Simulation summary

freestanding nanosheet of polar Pmn2_1-phase HfO2 with (101) faces and 5 cation layers, surfaces labeled by the direction of P in the as-cut film, nothing adsorbed, axes of the 3.4 × 5.1 × 3.8 Å cell; LDA on r²SCAN+rVV10 geometries (remark: not checked against measurements); relative energy of the parent bulk polymorph, referenced to bulk monoclinic P21/c: 101.0 meV per cation